{"compound": "MgSnO₂", "space_group": "P4mm", "system": "at 4 GPa", "method": "PBE0@PBE", "computed smallest direct gap [eV]": 3.078}
{"compound": "Mg₂STe", "space_group": "P-6m2", "method": "DFT (PBE)", "computed smallest direct gap [eV]": 1.038}
{"compound": "MgCd3O4", "space_group": "P3m1", "system": "+1% uniaxial strain along [0001]", "method": "HSE06@PBE", "computed smallest direct gap [eV]": 1.429}
{"compound": "ZnSnMg₂O₄", "space_group": "I4mm", "method": "hybrid DFT (HSE06)", "computed smallest direct gap [eV]": 3.508}
{"compound": "Zr₃SrBa₂O₉", "space_group": "P-3m1", "method": "RPBE", "computed smallest direct gap [eV]": 3.305}
{"compound": "ScTaO₄ (scandium tantalate)", "space_group": "I-4m2", "system": "+1.5% uniaxial strain along [100]", "method": "DFT (PBEsol)", "computed smallest direct gap [eV]": 2.925}
{"compound": "HfSnSi2O8", "space_group": "Immm", "method": "HSE06@PBE", "computed smallest direct gap [eV]": 4.452}
{"compound": "Ga₂H₃P₃O₉", "space_group": "P6₃/m", "method": "DFT (PBE)", "computed smallest direct gap [eV]": 5.197}